compound, space group, case, theory, remark, result
YScS3, R3c, -, r²SCAN, -, calculated smallest direct gap 2.464 eV
ZnCuLa2, R3m, -, r2SCAN+D3(BJ), -, volume 24.5 Å³/atom
Zn3HgSe3Te, R3m, -, GGA-PBEsol, -, shear modulus (Hill average) 22.47 GPa; Young's modulus (Hill average) 59.50 GPa; elastic constant C11 89.19 GPa; elastic constant C12 39.55 GPa; elastic constant C13 36.46 GPa; elastic constant C33 104.0 GPa
Li2KP, R3m, -, SCAN, doubtful: it includes the strain energy of another functional's geometry, formation energy -0.66 eV/atom
TaNa3Se2Po2, Fmm2, -, mTASK, -, calculated band gap 1.58 eV
β-Ge3N4, -, -, PET-MAD-S 1.6 (machine-learned potential), -, mean lattice thermal conductivity at 300 K 55.28 W/(m K); lattice thermal conductivity across the c axis at 300 K 33.19 W/(m K); lattice thermal conductivity along the c axis at 300 K 99.45 W/(m K); mean lattice thermal conductivity at 300 K with a single isotope of each element 64.50 W/(m K)
Al3ScN4, R3m, -, GGA-PBEsol, without LO-TO splitting, highest zone-center phonon frequency 805 cm-1
Si2N2O, Cmc21, +1.6% biaxial strain in the (100) plane, evGW0@PBEsol, -, calculated band gap 7.05 eV
Al2NP, R3m, -, HSEsol, -, volume 14.7 Å³/atom
Mg2Sb2Se3SI2, Cm, -, LDA, -, volume 25.3 Å³/atom
RhPt3, Pmmm, -, PET-OMAD-S (machine-learned potential), -, bulk modulus 272 GPa
SrBaTe2O8, R-3, -, HSE06, -, bulk modulus 36 GPa